| formula | space group | case | theory | remark | energy separation between the dopant's acceptor level and the closer band edge [eV] |
|---|---|---|---|---|---|
| AcVO₄ | P2₁/c, monoclinic | Si_V | derived from HSE06, and from the study of a defect (r2SCAN, against HSE06's band edges, with one trapped carrier's self-interaction removed) | - | 1.69 |
| Mg₁₇AlTe₁₈ | P2/m, monoclinic | Na_Mg | derived from HSE06, and from the study of a defect (r2SCAN, against HSE06's band edges) | - | 1.02 |
| Mg₃ZnS₄ | P4̄3m, cubic | Li_Mg | derived from HSE06, and from the study of a defect (r2SCAN, against HSE06's band edges, with one trapped carrier's self-interaction removed) | - | 1.13 |
| Ta2O5 | Pmmn | Zr on Ta's site | derived from HSE06, and from the study of a defect (r2SCAN, against HSE06's band edges, with one trapped carrier's self-interaction removed) | - | 0.67 |
| BaGeSi5N8 | Cc | B on Si's site | derived from HSE06, and from the study of a defect (r2SCAN, against HSE06's band edges) | - | 1.61 |
| Rb2Zn2O3 | P21/m | Li on Zn's site | derived from HSE06, and from the study of a defect (r2SCAN, against HSE06's band edges, with one trapped carrier's self-interaction removed) | - | 1.28 |
| KNaCuNbOTe₃ | P2₁/c, monoclinic | Sb_Te | derived from HSE06, and from the study of a defect (r2SCAN, against HSE06's band edges, with one trapped carrier's self-interaction removed) | - | 0.74 |
| Y₂Al₂₅N₂₇ | F222, orthorhombic | Be_Al | derived from HSE06, and from the study of a defect (r2SCAN, against HSE06's band edges) | - | 1.82 |
| AgMg₂AlTe₄ | I4̄2m, tetragonal | Li_Mg | derived from HSE06, and from the study of a defect (r2SCAN+rVV10, against HSE06's band edges, with one trapped carrier's self-interaction removed) | - | 0.41 |
| CsInTe₂ | C2/c, monoclinic | Zn_In | derived from HSE06, and from the study of a defect (r2SCAN+rVV10, against HSE06's band edges, with one trapped carrier's self-interaction removed) | - | 0.83 |
| RbGeON | Ima2, orthorhombic | Ga_Ge | derived from HSE06, and from the study of a defect (r2SCAN, against HSE06's band edges, with one trapped carrier's self-interaction removed) | - | 1.44 |
| LiGaGe₂N₄ | I4̄, tetragonal | Al_Ge | derived from HSE06, and from the study of a defect (r2SCAN, against HSE06's band edges, with one trapped carrier's self-interaction removed) | - | 1.13 |
| Ag2Al2Te3S | C2 | Be on Al's site | derived from HSE06 and from a hydrogen-like model (on r2SCAN+rVV10's band mass) | - | 0.07 |
| AgAlGe2S4 | P21/c | Ga on Ge's site | derived from HSE06, and from the study of a defect (r2SCAN+rVV10, against HSE06's band edges) | - | 1.25 |
| BaLaHOF₂ | R3̄m, rhombohedral | K_Ba | derived from HSE06, and from the study of a defect (r2SCAN+rVV10, against HSE06's band edges) | - | 1.49 |
| Sc2Sn3Br12 | Ia-3d | In on Sn's site | derived from HSE06, and from the study of a defect (r2SCAN+rVV10, against HSE06's band edges) | - | 1.58 |
| PbMg₂SnO₆ | R3, rhombohedral | Li_Mg | derived from HSE06, and from the study of a defect (r2SCAN, against HSE06's band edges, with one trapped carrier's self-interaction removed) | - | 1.15 |
| ZnGaON | Pmn2₁, orthorhombic | Li_Zn | derived from HSE06, and from the study of a defect (r2SCAN, against HSE06's band edges, with one trapped carrier's self-interaction removed) | - | 0.96 |
| Nd₆Dy₉H₄O₁₅F₁₁ | Cm, monoclinic | Ca_Dy | derived from HSE06, and from the study of a defect (r2SCAN, against HSE06's band edges) | 4f levels left out | 2.62 |
| CdSe₂O₅ | C2/c, monoclinic | As_Se | derived from HSE06, and from the study of a defect (r2SCAN+rVV10, against HSE06's band edges, with one trapped carrier's self-interaction removed) | - | 1.90 |
| PbMg₄Zn₁₄Sn₃Te₂O₃₂ | C2, monoclinic | Li_Zn | derived from HSE06, and from the study of a defect (r2SCAN, against HSE06's band edges, with one trapped carrier's self-interaction removed) | - | 1.15 |
| Pr₆Dy₉H₄O₁₅F₁₁ | Cm, monoclinic | Ca_Dy | derived from HSE06, and from the study of a defect (r2SCAN, against HSE06's band edges) | 4f levels left out | 2.41 |
| Na₄Ag₄GaAl₇O₁₆ | P3m1, trigonal | Be_Al | derived from HSE06, and from the study of a defect (r2SCAN, against HSE06's band edges, with one trapped carrier's self-interaction removed) | - | 0.67 |
| β-silver aluminum oxide | - | Be_Al | derived from HSE06, and from the study of a defect (r2SCAN, against HSE06's band edges) | - | 1.17 |